Computed values

r2SCAN+rVV10 run on Sr2CuO2F2 in I4/mmm finished: net moment = 0.00 μB/atom